Computed values

Crystal; Symmetry; Case; Theory; Remark; Largest atomic shift in the host crystal [Å]
SnSi11; R3, #146; neutral interstitial lithium atom (Li(i)), supercell of 48 atoms; DFT-LDA; -; 0.087
WMoTe4; P-6m2, #187; neutral interstitial hydrogen atom (H(i)), supercell of 24 atoms; rev-vdW-DF2; -; 0.081
Ge5Si3; R3m; neutral Ge interstitial, 32-atom cell; GGA-PBEsol; -; 1.513
Sc2InAlO6; R3, #146; neutral interstitial oxygen (O(i)), supercell of 40 atoms; r²SCAN; -; 0.777
Ga2NAs; R3m, #160; neutral interstitial hydrogen atom (H(i)), supercell of 28 atoms; GGA-PBE; -; 0.686
YSc2InN4; Pmm2, #25; neutral interstitial neon atom (Ne(i)), +2% biaxial strain in the (001) plane of the ordered structure, 32-atom supercell; GGA-PBEsol; -; 0.418
Mg6S5Se; P3m1, #156; neutral interstitial magnesium (Mg(i)), supercell of 36 atoms; GGA-PBEsol; -; 0.434
Na2NbSbO6; R3, #146; neutral oxygen vacancy (V(O)) (3-fold site), supercell of 40 atoms; GGA-PBE; -; 0.525
GaAl3N4; P3m1, #156; neutral interstitial aluminum (Al(i)), supercell of 32 atoms; GGA-PBEsol; -; 1.150
LaY3N4; Cmmm, #65; neutral interstitial yttrium (Y(i)), supercell of 32 atoms; GGA-PBEsol; -; 0.479
Ga5Al2Sb7; Imm2; neutral Li interstitial, 28-atom cell; r²SCAN; -; 0.127
TiSn3S8; R-3m, #166; neutral interstitial titanium (Ti(i)), supercell of 24 atoms; GGA-PBE; -; 0.559
HfRh3; Pm-3m, #221; neutral interstitial hydrogen atom (H(i)), supercell of 32 atoms; GGA-PBE; -; 0.020
HfSn2S5Se; P3m1, #156; neutral interstitial tin (Sn(i)), supercell of 36 atoms; r2SCAN+D3(BJ); -; 1.334
HfZrSn2S4Se4; P3m1, #156; neutral interstitial oxygen atom (O(i)), supercell of 36 atoms; rev-vdW-DF2; -; 0.722
TaWCo6; P-6m2, #187; neutral interstitial nitrogen atom (N(i)), supercell of 24 atoms; GGA-PBEsol; -; 0.205
Pt2Al3; P-3m1, #164; neutral interstitial hydrogen atom (H(i)), supercell of 30 atoms; GGA-PBE; -; 0.168
β-Si3N4; P63/m; neutral Si interstitial, 28-atom cell; GGA-PBE; -; 0.272
hexagonal rhenium diboride; -; neutral interstitial oxygen atom (O(i)), supercell of 54 atoms; r²SCAN; -; 0.492
WVS4; P-6m2; neutral Li interstitial, 24-atom cell; r2SCAN+D3(BJ); doubtful: the cells may differ in a second way, such as a distortion that only some of them made, so their differences needn't come from the stated change; 0.936
tetragonal CsAuCl3 perovskite; -; neutral interstitial oxygen atom (O(i)), supercell of 30 atoms; GGA-PBEsol; -; 1.086
Ga3AlN2As2; Cmm2, #35; neutral gallium vacancy (V(Ga)) (site 2 of 2), supercell of 32 atoms; GGA-PBEsol; -; 0.597
InGaAl2N4; Pm, #6; neutral interstitial copper atom (Cu(i)), supercell of 32 atoms; GGA-PBEsol; -; 0.186
InGa3AlN5; Cm, #8; neutral interstitial aluminum (Al(i)), supercell of 30 atoms; GGA-PBE; -; 0.549
In2GaAl3N6; Cm, #8; neutral interstitial fluorine atom (F(i)), supercell of 36 atoms; GGA-PBE; -; 0.135
δ-titanium hydride; -; neutral interstitial carbon atom (C(i)), supercell of 48 atoms; r²SCAN; -; 0.140
NaCuSe; Cmme, #67; neutral interstitial selenium (Se(i)), 24-atom supercell at +0.8% (110) epitaxial strain; GGA-PBE; -; 1.014
LiBiTi2O6; Pm; neutral O vacancy (next to 2 Ti), 30-atom cell; GGA-PBE; -; 0.400
Ba3N; P-31m, #162; neutral interstitial boron atom (B(i)), supercell of 24 atoms; r²SCAN; -; 1.148
Al3InO6; R3, #146; neutral interstitial aluminum (Al(i)), supercell of 40 atoms; r²SCAN; -; 0.453
In2GeSiO7; Cm; neutral Cu interstitial, 33-atom cell; GGA-PBE; -; 0.768
4H-ZnS; P63mc; neutral F interstitial, under +2.4% of biaxial strain in the (0001) plane, 32-atom cell; GGA-PBE; -; 0.186